Computed values

Task: estimate the HSE06 hybrid DFT result for L12 AgPt$_{3}$ (Pm$\bar{3}$m) (relaxed using the r2SCAN functional).
Answer: v$_{F}$ (Fermi-surface average) 7.52 ×10⁵ m/s

Task: estimate the r2SCAN + spin-orbit coupling result for trigonal La$_{2}$PBr$_{2}$ (P$\bar{3}$m1) (relaxed using the r2SCAN functional) (remark: without dispersion, so weakly bound layers or chains may lie too far apart).
Answer: v$_{F}$ (Fermi-surface average) 5.45 ×10⁵ m/s

Task: estimate the HSE06 hybrid DFT result for hexagonal Pb$_{3}$CuHf$_{5}$ (P6$_{3}$/mcm) (relaxed using the r2SCAN functional).
Answer: v$_{F}$ (Fermi-surface average) 3.79 ×10⁵ m/s

Q: What does LAK give for Sr5Sn3 (I4/mcm) (r2SCAN structure) (remark: the structure isn't fully relaxed; its Fermi surface is small, so slight doping could change this greatly)?
A: The v$_{F}$ (Fermi-surface average) is 2.18 ×10⁵ m/s.

Task: estimate the LAK result for hcp Sr (P6$_{3}$/mmc) (relaxed using the r2SCAN functional).
Answer: v$_{F}$ (Fermi-surface average) 4.84 ×10⁵ m/s

Task: estimate the LAK result for tetragonal GaPd$_{5}$P (P4/mmm) (relaxed using the r2SCAN functional) (remark: the lattice has imaginary phonons at 295 K in one or more functionals).
Answer: v$_{F}$ (Fermi-surface average) 7.32 ×10⁵ m/s

Q: What does HSE06 hybrid DFT give for SrCu2Ga (R-3m) (r2SCAN structure)?
A: The v$_{F}$ (Fermi-surface average) is 9.57 ×10⁵ m/s.

Task: estimate the DFT (PBEsol) result for monoclinic Cu$_{8}$Cs$_{3}$Se$_{6}$ (C2/m) (r2SCAN-relaxed structure, b < c < a).
Answer: v$_{F}$ (Fermi-surface average) 2.54 ×10⁵ m/s

Task: estimate the DFT (PBEsol) result for orthorhombic La$_{2}$Te$_{5}$ (Cmcm) (r2SCAN-relaxed structure, a < c < b) (remark: without dispersion, so weakly bound layers or chains may lie too far apart).
Answer: v$_{F}$ (Fermi-surface average) 13.3 ×10⁵ m/s

Q: What does DFT (PBEsol) give for orthorhombic Al$_{4}$Pt$_{4}$Ba$_{3}$ (Cmcm) (r2SCAN cell and atomic positions, with c > a > b)?
A: The v$_{F}$ (Fermi-surface average) is 3.66 ×10⁵ m/s.

Task: estimate the r2SCAN + spin-orbit coupling result for hexagonal SnPtLa (P$\bar{6}$2m) (relaxed using the r2SCAN functional).
Answer: v$_{F}$ (Fermi-surface average) 3.99 ×10⁵ m/s

Q: What does r2SCAN + spin-orbit coupling give for hexagonal Ni$_{12}$Lu$_{2}$P$_{7}$ (P$\bar{6}$) (relaxed using the r2SCAN functional)?
A: The v$_{F}$ (Fermi-surface average) is 2.08 ×10⁵ m/s.

Task: estimate the HSE06 hybrid DFT result for orthorhombic RhNbSi (Pnma) (r2SCAN cell and atomic positions, with c > a > b).
Answer: v$_{F}$ (Fermi-surface average) 3.78 ×10⁵ m/s

Task: estimate the r2SCAN meta-GGA result for orthorhombic Sn$_{2}$PdLa (Cmcm) (r2SCAN-relaxed structure, a < c < b).
Answer: v$_{F}$ (Fermi-surface average) 6.70 ×10⁵ m/s

Task: estimate the LAK result for Chevrel-phase Mo$_{6}$YS$_{8}$ (relaxed using the r2SCAN functional).
Answer: v$_{F}$ (Fermi-surface average) 1.94 ×10⁵ m/s

Q: What does r2SCAN meta-GGA give for tetragonal Rh$_{2}$BaP$_{2}$ (I4/mmm) (relaxed using the r2SCAN functional)?
A: The v$_{F}$ (Fermi-surface average) is 4.99 ×10⁵ m/s.

Task: estimate the DFT (PBEsol) result for orthorhombic Ir$_{3}$Y$_{2}$Ge$_{5}$ (Ibam) (geometry optimized at the r²SCAN level, axis convention c < a < b).
Answer: v$_{F}$ (Fermi-surface average) 3.71 ×10⁵ m/s

Task: estimate the HSE06 hybrid DFT result for orthorhombic CoVB$_{3}$ (Cmcm) (geometry optimized at the r²SCAN level, axis convention c < a < b).
Answer: v$_{F}$ (Fermi-surface average) 4.61 ×10⁵ m/s

Q: What does LAK give for cubic SnHf (P2$_{1}$3) (relaxed using the r2SCAN functional) (remark: the lattice has imaginary phonons at 295 K in one or more functionals)?
A: The v$_{F}$ (Fermi-surface average) is 3.68 ×10⁵ m/s.

Q: What does DFT (PBEsol) give for tetragonal CdCu$_{2}$Ca$_{5}$ (I4/mcm) (relaxed using the r2SCAN functional)?
A: The v$_{F}$ (Fermi-surface average) is 4.30 ×10⁵ m/s.

Q: What does r2SCAN + spin-orbit coupling give for V2Al5Ge5 (Cmcm) (r2SCAN structure, axes a < c < b)?
A: The v$_{F}$ (Fermi-surface average) is 4.09 ×10⁵ m/s.

Task: estimate the LAK result for orthorhombic AlZr$_{3}$N (Cmcm) (r2SCAN-relaxed structure, a < c < b).
Answer: v$_{F}$ (Fermi-surface average) 4.69 ×10⁵ m/s

Q: What does r2SCAN meta-GGA give for Heusler InPd$_{2}$Y (relaxed using the r2SCAN functional) (remark: the lattice has imaginary phonons at 295 K in one or more functionals)?
A: The v$_{F}$ (Fermi-surface average) is 7.48 ×10⁵ m/s.

Q: What does r2SCAN + spin-orbit coupling give for tetragonal In$_{2}$Au$_{4}$Rb (I4/mcm) (relaxed using the r2SCAN functional)?
A: The v$_{F}$ (Fermi-surface average) is 8.39 ×10⁵ m/s.